First-principles data

the aqueous cleavage of the Si-O bond of Si(OSiH3)F2-OSiH3 (a cluster model of SiO2) by H3PO4 with H3O⁺, 3 further explicit waters, etchant at 1 mol/L, its parts already together, associative path by r²SCAN-D4/SMD//B3LYP-D4 (remark: this method missed its lab check) => G_rel of the product complex (25 °C, reference: infinitely separated reactants) 47.4 kJ/mol
aqueous-phase Si-Si bond-breaking reaction of HF with Si(OH)₃-Si(GeH₃)₃ (a model compound for SiGe), 3 further explicit waters, etchant at 1 mol/L, associative path by PBE0-D3(BJ)/SMD//B3LYP-D4 (remark: this method missed its lab check) => G_rel of the product complex (25 °C, reference: infinitely separated reactants) -83.2 kJ/mol